Crystal, Space group, Case, Method, Remark, Result
diamond cubic Si, Fd-3m, C(i), HSE06, a lower state may be missing; this method missed its lab check, highest stable charge 1 e
amorphous SiO2 with 4.1 OH/nm², -, "reaction Mo(PhEt)2 → Mo(PhEt)* + PhEt (Mo(PhEt)2 = bis(ethylbenzene)molybdenum), 1.45 nm² cell", optB88-vdW//r2SCAN+rVV10, not checked against measurements; one patch of a glass that a learned potential made; the slab has a lower form, reaction energy (from the separated reactants to the separated products) 1.31 eV